First-principles data

Within DFT-HSE06, orthorhombic AgScSnSe<sub>3</sub> (silver scandium tin selenide) (Cmcm) is found to have a calculated band gap E<sub>g</sub> of 1.3 eV.
Within DFT-HSE06, triclinic C<sub>12</sub>H<sub>5</sub>N<sub>5</sub>O<sub>2</sub>S<sub>6</sub> (P-1) is found to have a calculated band gap E<sub>g</sub> of 0.8 eV.
Within DFT-r2SCAN, Mg2AsH (P21/m) is found to have a calculated band gap E<sub>g</sub> of 2.3 eV.
C10H18O7 (P21) was studied in DFT-HSE06, where its calculated band gap E<sub>g</sub> equals 6.6 eV.
Within DFT-HSE06, Cs3Mg2GeBr9 (P-3m1) is found to have a calculated band gap E<sub>g</sub> of 3.2 eV.
Sc3MoO6 (R-3) was studied in DFT-HSE06, where its calculated band gap E<sub>g</sub> equals 3.1 eV.
triclinic Ag<sub>2</sub>ZnNiF<sub>6</sub> (silver zinc nickel fluoride) (P-1) was studied in DFT-HSE06, where its calculated band gap E<sub>g</sub> equals 3.8 eV.
Within r2SCAN+U, orthorhombic Zn<sub>2</sub>Mn<sub>3</sub>O<sub>8</sub> (zinc manganese oxide) (Pmn2<sub>1</sub>) is found to have a calculated band gap E<sub>g</sub> of 1.9 eV.
Within DFT-HSE06, KGdCuO3 (C2/m) is found to have a calculated band gap E<sub>g</sub> of 3.5 eV.
C4H6CuO5 (Pmn21) was studied in DFT-HSE06, where its calculated band gap E<sub>g</sub> equals 4.1 eV.
Within DFT-HSE06, orthorhombic F<sub>2</sub>Li<sub>5</sub>PSe<sub>4</sub> (Amm2) is found to have a calculated band gap E<sub>g</sub> of 2.2 eV.
Within DFT-HSE06, SrAg2SiSeS3 (P1) is found to have a calculated band gap E<sub>g</sub> of 1.5 eV.
Within DFT-HSE06, Ca2LaPtO6 (P21/c) is found to have a calculated band gap E<sub>g</sub> of 0.9 eV.
triclinic C<sub>16</sub>H<sub>24</sub>N<sub>6</sub>O<sub>22</sub> (P-1) was studied in DFT-HSE06, where its calculated band gap E<sub>g</sub> equals 3.9 eV.
Within DFT-r2SCAN, NaSc3(H2PO3)6(HPO3)2 (P-1) is found to have a calculated band gap E<sub>g</sub> of 5.7 eV.
monoclinic Ag<sub>2</sub>GeHgSeTe<sub>3</sub> (Cm) was studied in GW (G0W0@HSE06), where its calculated band gap E<sub>g</sub> equals 0.6 eV.
tetragonal Pt-Cu-Zn compound Pt<sub>4</sub>CuZn<sub>5</sub> (P4/mmm) was studied in DFT-r2SCAN, where its calculated band gap E<sub>g</sub> equals 0.0 eV.
Within DFT-HSE06, orthorhombic Ba<sub>2</sub>BiInS<sub>5</sub> (barium bismuth indium sulfide) (Cmc2<sub>1</sub>) is found to have a calculated band gap E<sub>g</sub> of 2.3 eV. In experiments on it, the band gap is 1.55 eV.
monoclinic Cu<sub>2</sub>NiS<sub>3</sub> (copper nickel sulfide) (Cc) was studied in DFT-HSE06, where its calculated band gap E<sub>g</sub> equals 0.0 eV.
Within r2SCAN+rVV10, monoclinic C<sub>9</sub>H<sub>12</sub>O<sub>3</sub>S (P2<sub>1</sub>) is found to have a calculated band gap E<sub>g</sub> of 3.9 eV.
monoclinic CsRb<sub>3</sub>Tl<sub>2</sub>Br<sub>6</sub> (cesium rubidium thallium bromide) (C2/m) was studied in DFT-HSE06, where its calculated band gap E<sub>g</sub> equals 4.5 eV.
tetragonal In<sub>2</sub>MgPo<sub>4</sub> (I-42m) was studied in DFT-HSE06, where its calculated band gap E<sub>g</sub> equals 0.5 eV.
tetragonal Ba<sub>2</sub>YO<sub>4</sub> (barium yttrium oxide) (I4/mmm) was studied in DFT-r2SCAN, where its calculated band gap E<sub>g</sub> equals 0.0 eV.
monoclinic K<sub>2</sub>BaUTe<sub>4</sub> (potassium barium uranium telluride) (P2/m) was studied in DFT-HSE06, where its calculated band gap E<sub>g</sub> equals 1.6 eV.
monoclinic RbTl<sub>2</sub>WF<sub>6</sub> (rubidium thallium tungsten fluoride) (C2/m) was studied in DFT-HSE06, where its calculated band gap E<sub>g</sub> equals 1.5 eV.
Within DFT-HSE06, cubic Ti-Pt-Cu-Al compound TiPtCuAl (F-43m) is found to have a calculated band gap E<sub>g</sub> of 0.0 eV.
Within DFT-HSE06, CaSc2TiO6 (R3) is found to have a calculated band gap E<sub>g</sub> of 5.2 eV.
orthorhombic NiO<sub>4</sub>Pr<sub>2</sub> (Cmce) was studied in DFT-HSE06 (remark: 4f levels left out), where its calculated band gap E<sub>g</sub> equals 3.4 eV.
triclinic C<sub>18</sub>H<sub>17</sub>NO<sub>4</sub> (P-1) was studied in r2SCAN+rVV10, where its calculated band gap E<sub>g</sub> equals 2.7 eV.
Within DFT-HSE06, orthorhombic EuRuO<sub>4</sub> (europium ruthenium oxide) (Pbcn) is found to have a calculated band gap E<sub>g</sub> of 2.5 eV.
Within r2SCAN+U, MnGa2F6 (C2/c) is found to have a calculated band gap E<sub>g</sub> of 4.3 eV.
Within DFT-r2SCAN, triclinic F<sub>8</sub>KLi<sub>2</sub>Si (P-1) is found to have a calculated band gap E<sub>g</sub> of 2.4 eV.